formula	case	functional	remark	isotropic ²⁹Si hyperfine coupling a [MHz]	axial ²⁹Si hyperfine coupling b (A∥ = a + 2b) [MHz]
Si-I	point defect Tiᵢ, charge +2, spin 1, about C3v symmetry, nucleus: Si with 4 Si at 2.35 to 2.36 Å, 5.95 Å from the atom with the most spin, mean of 3 alike	r²SCAN on HSE06 geometries	the isotropic part lacks core polarization	-4.42	-0.30